Simulation summary

Task: estimate the PBE result for ordered In$_{0.2}$Al$_{0.8}$P (R3m) (uniaxial strain ∥ [0001]: +0.5%).
Answer: mean electron effective mass 0.34 electron masses

Task: estimate the PBE result for TiVSi$_2$ (Pmmm) ([100], [010] shear strain component = +1.2%).
Answer: density of states within about 0.2 eV of the Fermi level 0.727 states/eV per atom, mean Fermi velocity 3.714 10⁵ m/s, energy relative to the unstrained cell 1.048 meV/atom and shear stress 2.036 GPa

Q: What does PBEsol give for ordered CsPbCl$_{1.5}$Br$_{1.5}$ (Cm) (+0.8% equibiaxial strain in (100))?
A: The hole mass (harmonic mean over directions) is 0.210 m_e.

Task: estimate the optB88-vdW result for BiGa$_2$N$_3$ (P3m1) (fixed InGa$_2$N$_3$ cell) (remark: doubtful: the gap is so narrow that the bands may be crossed or inverted).
Answer: calculated band gap 0.10 eV

Task: estimate the GFN1-xTB (tight binding) result for ordered InP$_{0.5}$As$_{0.5}$ (R3m) (remark: without LO-TO splitting).
Answer: highest zone-center phonon frequency 326 cm⁻¹

Task: estimate the MACE-MPA-0 (machine-learned potential) result for ordered AlP$_{0.2}$As$_{0.8}$ (I$\bar{4}$m2).
Answer: shear modulus (Hill average) 36.92 GPa, Young's modulus (Hill average) 97.04 GPa, elastic constant C11 145.7 GPa, elastic constant C12 45.41 GPa, elastic constant C13 71.71 GPa and elastic constant C33 114.5 GPa

Q: What does PBEsol give for MgCoO$_2$ (Pmn2$_1$) ((010) biaxial strain, ε$_∥$ = +2%, ε$_⊥$ = 0)?
A: The largest spin moment on one atom is 2.365 μB and the mean in-plane stress, positive in tension is 5.286 GPa.

Q: What does PBEsol give for HfV2W3 (Cmmm)?
A: The calculated band gap is 0.00 eV.

Q: What does MACE-MPA-0+D3(BJ) (machine-learned potential) give for ordered Hf$_{0.25}$Zr$_{0.25}$Ti$_{0.5}$O$_2$ (Pmm2) (pressure: 5 GPa)?
A: The volume is 10.3 Å³ per atom.

Q: What does SevenNet-0 (machine-learned potential) give for RuVO4 (Cmmm) (+0.5% biaxial strain in the (001) plane) (remark: doubtful: it relaxed to a cell whose proportions differ from the given one's by over 8%)?
A: The volume is 10.6 Å³ per atom.

Q: What does PBE give for ordered Cs$_{0.25}$K$_{0.75}$Cl (R$\bar{3}$m) (uniaxial strain ∥ [11$\bar{2}$0]: -0.8%)?
A: The volume is 35.1 Å³ per atom.

Task: estimate the PBEsol result for TiTaSi$_2$ (P$\bar{6}$m2).
Answer: lowest optical phonon at the zone centre (negative if imaginary) 134.8 cm⁻¹